We ran RPBE//r²SCAN+rVV10 on the ligand transfer F* + Zn(CH3)2 → CH3* + ZnF(CH3), which hands CH3 to a top Al atom (originally bonded to 2 O and 2 F) on fluorinated α-Al2O3(0001) with 10.2 F/nm² (1.37 nm² surface cell) (remark: not checked against measurements; the starting site has a lower form) and found that its adsorption energy before reaction (negative if bound) is 0.23 eV, its reaction energy (from the separated reactants to the separated products) is 0.54 eV, its reaction energy (from the separated reactants to the adsorbed products, before desorption) is 0.36 eV and its desorption energy of the gaseous product is 0.18 eV.

We ran r²SCAN+rVV10 on the reaction Al(OiPr)* + F* + iPrOH(g) → Al(OiPr)2* + HF(g) at the added Al atom (originally bonded to 5 F) on AlF3/α-AlF3(01-12) with one AlF3 unit added (1.92 nm² surface cell) (remark: not checked against measurements) and found that its reaction energy of the ligand's uptake is -0.09 eV.